Calculated properties

Crystal  Symmetry  Case  Method  Remark  Result
ordered Mg₀.₃₇₅Cd₀.₃₇₅Zn₀.₂₅O  C2/m  In at the Zn position, 1/4 substitution  HSE06  -  computed largest energy gap near the Fermi level 2.269 eV; computed HOMO-LUMO energy gap ΔEHL 0.000 eV
ZrTi3Se8  -  neutral Se vacancy (next to 2 Ti and 1 Zr) in a sheet, 36-atom cell  HSE06  doubtful: a hybrid seldom loses a moment, so this one has probably kept a false state from its start  computed largest energy gap near the Fermi level 0.446 eV; total magnetic moment per cell 0.000 μ_B; largest atomic spin magnetic moment 0.412 μ_B